Simulation summary

- an O vacancy holding one H in amorphous InGaZnO4 of low density (4.75 g/cm³), mean over sites: HSE06 (relaxed in HSE06) (remark: a learned potential made the glass; not checked against measurements) insertion energy per H into the vacancy from H2 gas, empty charge state 0, filled charge state +1, EF = CBM (negative means favourable) 0.01 eV, insertion energy per H into the vacancy from H2 gas, empty charge state +2, filled charge state +1, EF = CBM (negative means favourable) -1.02 eV